- amorphous indium gallium oxide with an atomic In:Ga ratio of 1:2, O atom (bonded to 2 In and 1 Ga; 2.94 Å from the defect) at an O vacancy (charge 0; the missing O was bonded to 1 In and 2 Ga; nearest metals Ga at 1.2 Å, In at 2.2 Å, Ga at 2.6 Å, Ga at 2.8 Å and Ga at 3.5 Å): r2SCAN meta-GGA (remark: such values missed their lab check; a learned potential made the glass; the sign means little, as η is near 1) ¹⁷O quadrupole coupling C_Q (eQV_zz/h) -4.89 MHz, η (EFG) 0.91
- amorphous indium gallium oxide with an atomic In:Ga ratio of 1:5, O atom (bonded to 3 Ga; 2.30 Å from the defect) at interstitial H (charge -1; as H on metal; nearest metals Ga at 1.7 Å, Ga at 1.8 Å, Ga at 2.7 Å, Ga at 3.2 Å and Ga at 3.2 Å): r2SCAN meta-GGA (remark: such values missed their lab check; a learned potential made the glass; usually not the lowest form at this charge) ¹⁷O quadrupole coupling C_Q (eQV_zz/h) 5.65 MHz, η (EFG) 0.15
- amorphous gallium zinc oxide with an atomic Ga:Zn ratio of 1:1, O atom (bonded to 2 Ga and 1 Zn; 2.68 Å from the defect) at interstitial H (charge -1; as H on metal; nearest metals Ga at 1.6 Å, Zn at 1.7 Å, Zn at 2.7 Å, Ga at 2.7 Å and Ga at 3.2 Å): LAK on r2SCAN geometries (remark: such values missed their lab check; a learned potential made the glass; usually not the lowest form at this charge; includes a lasting rearrangement of the glass) ¹⁷O quadrupole coupling C_Q (eQV_zz/h) 5.22 MHz
- amorphous gallium zinc oxide with an atomic Ga:Zn ratio of 5:1, O atom (bonded to 2 Ga and 1 Zn; 3.22 Å from the defect) at an O vacancy (charge 0; the missing O was bonded to 3 Ga; nearest metals Ga at 1.5 Å, Ga at 1.5 Å, Ga at 2.0 Å, Ga at 3.2 Å and Zn at 3.3 Å): HSE06 on r2SCAN geometries (remark: such values missed their lab check; a learned potential made the glass) ¹⁷O quadrupole coupling C_Q (eQV_zz/h) -5.09 MHz
- low-density a-InGaZnO4 model with ρ = 5.53 g·cm⁻³, O atom (bonded to 1 In and 2 Ga; 2.90 Å from the defect) at an O vacancy with one H 2.7 Å away (charge -1; as H on metal; the missing O was bonded to 2 In and 1 Zn; the metals nearest to the vacant site are Zn at 1.7 Å, In at 1.7 Å, In at 2.3 Å, Zn at 3.2 Å and In at 3.3 Å): LAK on r2SCAN geometries (remark: such values missed their lab check; a learned potential made the glass; metals trap two of the electrons, and in HSE06 such forms are almost never as stable as charge +1) ¹⁷O quadrupole coupling C_Q (eQV_zz/h) 3.83 MHz
- amorphous Ga2O3, O atom (bonded to 3 Ga; 3.26 Å from the defect) at interstitial H (charge -1; as a hydroxyl; nearest metals Ga at 2.4 Å, Ga at 2.5 Å, Ga at 2.8 Å, Ga at 3.0 Å and Ga at 3.0 Å): LAK on r2SCAN geometries (remark: such values missed their lab check; a learned potential made the glass; metals trap two of the electrons; includes a lasting rearrangement of the glass) ¹⁷O quadrupole coupling C_Q (eQV_zz/h) 4.75 MHz
- amorphous gallium zinc oxide with an atomic Ga:Zn ratio of 2:1, O atom (bonded to 1 Ga and 2 Zn at 1.80 to 1.97 Å), quenched sample no. 3, free of defects: r2SCAN with semicore states (remark: such values missed their lab check; a learned potential made the glass) ¹⁷O quadrupole coupling C_Q (eQV_zz/h) 5.72 MHz
- amorphous indium zinc oxide with an atomic In:Zn ratio of 1:1, O atom (bonded to 3 In and 1 Zn; to 2 In and 2 Zn without the defect; 2.01 Å from the defect) at an O vacancy with one H 4.1 Å away (charge -1; as H on metal; the missing O was bonded to 2 In and 2 Zn; the metals nearest to the vacant site are Zn at 1.6 Å, In at 1.8 Å, In at 2.5 Å, In at 3.1 Å and Zn at 3.3 Å): r2SCAN meta-GGA (remark: such values missed their lab check; a learned potential made the glass; metals trap two of the electrons, and in HSE06 such forms are almost never as stable as charge +1) ¹⁷O quadrupole coupling C_Q (eQV_zz/h) -0.89 MHz, η (EFG) 0.37
- amorphous In-Ga-Zn oxide (In:Ga:Zn = 1:4:1), O atom (bonded to 1 In, 1 Ga and 1 Zn at 1.87 to 2.07 Å), defect-free, quenched sample 6: r2SCAN with semicore states (remark: such values missed their lab check; a learned potential made the glass) ¹⁷O quadrupole coupling C_Q (eQV_zz/h) 3.61 MHz
- amorphous In-Ga-Zn oxide (In:Ga:Zn = 4:1:1), O atom (bonded to 3 In; 2.04 Å from the defect) at interstitial H (charge +1; as a hydroxyl; nearest metals In at 2.5 Å, In at 2.5 Å, In at 2.8 Å, In at 3.0 Å and In at 3.3 Å): r2SCAN meta-GGA (remark: such values missed their lab check; a learned potential made the glass) ¹⁷O quadrupole coupling C_Q (eQV_zz/h) 4.79 MHz, η (EFG) 0.56
- amorphous gallium zinc oxide with an atomic Ga:Zn ratio of 1:5, O atom (bonded to 1 Ga and 2 Zn; 3.44 Å from the defect) at an O vacancy (charge 0; the missing O was bonded to 4 Zn; nearest metals Zn at 1.3 Å, Zn at 1.7 Å, Zn at 1.8 Å, Zn at 2.9 Å and Zn at 3.5 Å): HSE06 on r2SCAN geometries (remark: such values missed their lab check; a learned potential made the glass) ¹⁷O quadrupole coupling C_Q (eQV_zz/h) 5.26 MHz
- amorphous In-Zn oxide (In:Zn = 1:2), O atom (bonded to 3 In and 2 Zn; to 2 In and 2 Zn without the defect; 3.18 Å from the defect) at an O vacancy holding one H (charge +1; as H on metal; the missing O was bonded to 3 In and 2 Zn; nearest metals Zn at 1.9 Å, In at 2.1 Å, In at 2.5 Å, In at 2.7 Å and Zn at 2.7 Å): r2SCAN meta-GGA (remark: such values missed their lab check; a learned potential made the glass) ¹⁷O quadrupole coupling C_Q (eQV_zz/h) 3.83 MHz, η (EFG) 0.08